The removal of one surface atom as SO2(g) on monolayer MoS2, after replacing 2.9 S per nm² by 2 O each (1.40 nm² cell) was studied in RPBE//r2SCAN+rVV10 (remark: not checked against measurements; a rebuilt layer, which a real surface needn't reach; an upper bound; this coverage is unstable against its neighbours, or a lower structure was missed), where its ΔE_removal at the most favorable site found, with any ligands drawn from the surface equals -1.08 eV. Within DD-PBE0 on HSE06 geometries, Ti on C's site in C (Fd-3m) (charge -1, spin 1/2, about D2d symmetry, nucleus: C with 3 C at 1.49 Å and 1 Ti at 1.85 Å, 1.85 Å from the atom with the most spin, mean of 4 alike) is found to have an isotropic ¹³C hyperfine coupling constant of -11.3 MHz, a dipolar ¹³C hyperfine coupling constant T (A∥ = a_iso + 2T) of 0.79 MHz and a site spin magnetisation (Voronoi-cell integration) of 0.015 electrons. A single N vacancy at the (0001) deformation fault (I2) in GaN (P6₃mc, hexagonal) (in the q = +1 charge state) was studied in HSE06 on r2SCAN geometries (remark: not checked against measurements), where its dopant segregation energy at the site closest to the fault plane, taken from the side of the polar fault with the lower dopant energy, negative values meaning segregation is favored equals 0.044 eV and its dopant segregation energy at the most favorable site near the fault, taken from the side of the polar fault with the lower dopant energy, negative values meaning segregation is favored equals 0.008 eV. Within transition-state theory on optB88-vdW//r2SCAN+rVV10, ethanol adsorbed on AlN(0001), with NH2 on three in four of the top Al atoms and NH3 on the rest (1.00 nm² cell, gas at 10 Pa) (remark: not checked against measurements; the polar slab has an unscreened field) is found to have a log10(equilibrium coverage) of the molecularly adsorbed species at 250 °C, as a fraction of sites and with reactions neglected of -7.8.